First-principles data

Q: What does HSE06 with spin–orbit coupling give for InSbTe<sub>2</sub> [#160]?
A: The intrinsic S at 300 K is -9 uV/K, the intrinsic S at 600 K is 9 uV/K and the intrinsic S at 900 K is 3 uV/K.

Task: estimate the HSE06 with spin–orbit coupling result for hafnium diphosphide [#62].
Answer: intrinsic S at 900 K 1 uV/K

Task: estimate the r2SCAN with spin–orbit coupling result for Cu2P7 [C2/m] (remark: The undoped crystal's own electrons and holes change the coefficient by 10 μV/K or more up to 10¹⁸ per cm³ at 900 K, and the second set's often at heavier doping and lower temperature too. Those values hang on the gap, and on giving electrons and holes the same relaxation time. r2SCAN usually makes a gap too narrow).
Answer: Seebeck coefficient along the maximum-conductivity direction at zero doping and T = 600 K 105 uV/K and thermopower S at 600 K (undoped, direction of second-highest electrical conductivity) 11 uV/K

Q: What does HSE06 with spin–orbit coupling give for rhombohedral germanium telluride?
A: The intrinsic S at 300 K is -88 uV/K, the intrinsic S at 600 K is -9 uV/K and the intrinsic S at 900 K is -13 uV/K.